PBEsol+DMFT gives Ti2Ni3 [I4/mmm] a largest long-lived d-shell local moment in the paramagnetic state of 0.118 μ_B, a maximum short-time (τ = 0) d-shell moment of 1.624 μ_B and a quasiparticle mass renormalisation of 1.258. PBEsol+DMFT predicts that cubic Nb6InSn [Pm-3, #200] (superlattice period 1 + 1) has a largest long-lived d-shell local moment in the paramagnetic state of 0.198 μ_B, a maximum short-time (τ = 0) d-shell moment of 1.751 μ_B and a quasiparticle mass renormalisation of 1.141. PBEsol+DMFT predicts that tetragonal Fe2CoPt2Ni [P4mm, #99] has a largest long-lived d-shell local moment in the paramagnetic state of 2.499 μ_B and a maximum short-time (τ = 0) d-shell moment of 2.767 μ_B. PBEsol+DMFT predicts that MgVIrZn [F-43m] has a largest long-lived d-shell local moment in the paramagnetic state of 0.257 μ_B, a maximum short-time (τ = 0) d-shell moment of 2.037 μ_B and a quasiparticle mass renormalisation of 1.386. PBEsol+DMFT gives trigonal TiCo2As2 [P-3m1, #164] a largest long-lived d-shell local moment in the paramagnetic state of 0.190 μ_B, a maximum short-time (τ = 0) d-shell moment of 1.620 μ_B and a quasiparticle mass renormalisation of 1.340. PBEsol+DMFT predicts that tetragonal Mn2FeIr2CoAl2 [P-4m2, #115] has a largest long-lived d-shell local moment in the paramagnetic state of 3.395 μ_B and a maximum short-time (τ = 0) d-shell moment of 3.597 μ_B. PBEsol+DMFT predicts that Heusler MnCo2Si has a largest long-lived d-shell local moment in the paramagnetic state of 3.275 μ_B and a maximum short-time (τ = 0) d-shell moment of 3.479 μ_B. PBEsol+DMFT gives quaternary Heusler MnFeCoGa [F-43m, #216] (superlattice period 1 + 1) a largest long-lived d-shell local moment in the paramagnetic state of 3.072 μ_B and a maximum short-time (τ = 0) d-shell moment of 3.341 μ_B. PBEsol+DMFT gives Ti3TlN [Pm-3m] a largest long-lived d-shell local moment in the paramagnetic state of 0.295 μ_B, a maximum short-time (τ = 0) d-shell moment of 1.626 μ_B and a quasiparticle mass renormalisation of 1.413. PBEsol+DMFT gives CaRhGeN [P4/nmm] a largest long-lived d-shell local moment in the paramagnetic state of 0.028 μ_B, a maximum short-time (τ = 0) d-shell moment of 1.097 μ_B and a quasiparticle mass renormalisation of 1.043. PBEsol+DMFT predicts that monoclinic IrRhSi2 [P21/m, #11] (superlattice period 1 + 1) has a largest long-lived d-shell local moment in the paramagnetic state of 0.000 μ_B, a maximum short-time (τ = 0) d-shell moment of 1.153 μ_B and a quasiparticle mass renormalisation of 1.022. PBEsol+DMFT gives cubic Co8N [Fm-3m, #225] a largest long-lived d-shell local moment in the paramagnetic state of 1.180 μ_B, a maximum short-time (τ = 0) d-shell moment of 1.742 μ_B and a quasiparticle mass renormalisation of 2.390.